First-principles data

With r2SCAN+SOC, we obtain for Ba2Bi2S5 (space group C2/m) (remark: The undoped crystal's own electrons and holes change the coefficient by 10 μV/K or more up to 10¹⁸ per cm³ at 900 K, and the second set's often at heavier doping and lower temperature too. Those values hang on the gap, and on giving electrons and holes the same relaxation time. r2SCAN usually makes a gap too narrow. HSE06 gives these bands a gap of 1.28 eV) a undoped Seebeck coefficient (600 K) of 133 μV/K and a undoped Seebeck coefficient (900 K) of 124 μV/K.